DFT results

With r2SCAN, we obtain for Co5MoCr2 (Cmmm) a Debye temperature from elastic wave velocities of 567.2 K. With MACE-MPA-0 (machine-learned potential), we obtain for CoCrMn7 (Fmm2) a Debye temperature from elastic wave velocities of 377.3 K. With PBEsol, we obtain for Ni2CoMo (I4/mmm) a Debye temperature from elastic wave velocities of 508.7 K. Calculations on MgSr8Ba2 (C2/m) with PBEsol yield a Debye temperature from elastic wave velocities of 128.7 K.